First-principles data

crystal	system	method	remark	result
*CH2CCH2 + *O → *CH2CCH + *OH on Ru(0001)	-	harmonic transition-state theory on RPBE//rev-vdW-DF2	-	log10 of the forward rate constant in s⁻¹ at 200 °C, per site at unit coverages -1.2; log10 of the forward rate constant in s⁻¹ at 300 °C, per site at unit coverages 1.3; log10 of the forward rate constant in s⁻¹ at 400 °C, per site at unit coverages 3.0; 300 °C reverse rate constant per site at unit coverages, log10(k/s⁻¹) 2.6
m-HfO2	Ca-for-Hf substitution, spin-polarized, total moment 1 μB at charge state -1 and 0 μB at charge state -2	DD-r²SCAN	one charge is never the lowest (negative U); such values missed their lab check	vertical PL energy, conduction band electron captured by the defect at q = -1 3.77 eV
amorphous InGaZnO4	O atom (neighbours Ga at 1.88 Å (which has 4 O), Zn at 1.99 Å (4 O), Zn at 2.11 Å (4 O), In at 2.26 Å (5 O); 1.75 Å from the defect) at an O vacancy (charge +2; the missing O was bonded to 1 In and 2 Zn; nearest metals In at 2.2 Å, Zn at 2.4 Å, Zn at 2.5 Å, Ga at 2.7 Å and Ga at 2.8 Å), 1 eV broadening, energy scale calibrated to ZnO's measured peak	r²SCAN with a full core hole	not checked against measurements; a learned potential made the glass	O K-edge σ_abs at peak 1 of 2 1.30 Mb; oxygen K-edge photoabsorption cross section at peak 2 of 2 0.46 Mb
single Cu adatom on bare α-quartz SiO2(0001), closed by siloxane bridges	-	r²SCAN+rVV10	-	minimum adatom–O distance in the ground-state adsorption geometry 2.19 Å; vertical distance above the outermost atom of the clean surface, at the minimum-energy site 1.99 Å; Bader partial charge at the energetically preferred site 0.03 e; abs(m_s) of the adatom from Hirshfeld partitioning, lowest-energy adsorption site 0.85 μ_B
c-Si	substitutional Pt atom, charge -1, spin 1/2, about C1 symmetry, nucleus: Si with 4 Si at 2.35 to 2.38 Å, 3.76 Å from the atom with the most spin	PBEsol on HSE06 geometries	not the lowest state that a search found; the ground state is unsure; rough, as it's sensitive to the k-mesh; the isotropic part lacks core polarization	Fermi-contact hyperfine coupling a for silicon-29 -13.6 MHz; axial spin-dipolar term b of the ²⁹Si A-tensor (A∥ = a_iso + 2b) -2.23 MHz